DFT results

Q: What does the Bethe-Salpeter equation (on r²SCAN's bands) give for Cs$_2$SrO$_4$ (I-42d) (gap: G0W0)?
A: The E$_b$^BSE (lowest singlet exciton) is 2.017 eV, the energy of the first bright exciton relative to the lowest singlet exciton is 0.000 meV, the total oscillator strength per unit volume of the lowest-energy bright exciton is 0.17 per nm³, the f$_{osc}$ (first bright exciton, optimal polarization) is 0.3 per nm³ and the exciton singlet–triplet splitting is 939.4 meV.

Q: What does HSE06 give for CaPtO$_2$ (calcium platinum oxide) (C2/m)?
A: The volume is 13.3 Å³/atom.

Q: What does r2SCAN give for CaRe$_2$Ge$_2$ (calcium rhenium germanide) (I4/mmm)?
A: The theoretical E$_{gap}$ is 0.00 eV.

Q: What does r2SCAN give for intermetallic CsIrSn$_4$ (I4/mcm)?
A: The E$_f$ is -0.24 eV per atom.